Q: What does RPBE against the same mixture relaxed again give for HfMnB₄ in Pbam, orthorhombic (compare: mixture)?
A: The RPBE energy relative to the mixture of competing phases is 14 meV per atom.

Task: estimate the RPBE against the same mixture relaxed again result for Zr₂Ir₂SbAs in P-4m2, tetragonal (compare: mixture).
Answer: RPBE energy relative to the mixture of competing phases 19 meV per atom

Task: estimate the RPBE against the same mixture relaxed again result for ThNi₂Ir₃ in P6/mmm, hexagonal (compare: mixture).
Answer: RPBE energy relative to the mixture of competing phases -27 meV per atom

Task: estimate the RPBE against the same mixture relaxed again result for Na₅LiB₆O₁₂ in C2, monoclinic (compare: mixture).
Answer: RPBE energy relative to the mixture of competing phases 146 meV per atom